compound; symmetry; case; functional; result
BaPb2Br6; P-31m; (10-11) surface; band alignment in G0W0 (on r2SCAN's bands); "ionisation energy by G0W0 at the most stable face 7.98 eV; electron affinity by G0W0 at the most stable face 2.82 eV"
Rb2Sn2O3; R-3m; -; the study of doping limits (r2SCAN+rVV10, against HSE06's band edges); n-type doping limit below the conduction-band bottom -0.13 eV
Sr₂P₂S₆; P2₁/c; -; r²SCAN; electronic permittivity by r2SCAN 4.54
BiPdS; P2₁3; -; r²SCAN; "shear modulus 33 GPa; Young's modulus 88 GPa"
RaSr₇Cu₁₆Si₈Se₃₂(0 1 1) surface; I222; -; r²SCAN; surface energy 0.4 J/m²
ZnBe2Se3; Cc; (010) surface; r²SCAN; ionization energy 6.1 eV
HfNbB₂(0 1 3) surface; Amm2; -; DFT-LDA; surface energy 3.3 J/m²
Hf₇SiO₁₆(0 1 1) surface; Pc; -; r²SCAN; surface energy 1.2 J/m²